Computed values

With HSE06, we obtain for a (0001) thin film of Pd3Rh2 (parent-cubic {111} orientation, thickness of about 11 Å, with replacement of the outermost rhodium by ruthenium) an electron work function of 5.42 eV.
With r2SCAN, we obtain for the (100) surface of Co2EuP2 (#139) (7.6 Å thick layer) an average DOS within approximately ±0.2 eV of the Fermi level of 0.823 states/eV per atom, a DOS spin polarization near EF of 58.39 % and a maximum atom-resolved spin moment of 6.852 μB.